1. ordered Ga0.5Al0.5Sb (space group P3m1), -1% uniaxial strain along [0001]: HSE06 theoretical energy gap 0.76 eV
2. CaPb2F6 (space group Immm): HISS+SOC theoretical energy gap 5.99 eV
3. Sr2IrH5 (space group I4mm): HSE06 theoretical energy gap 1.20 eV
4. Rb2Na2SeTe (space group P4mm), on the lattice of K2Na2SeTe: LAK theoretical energy gap 2.79 eV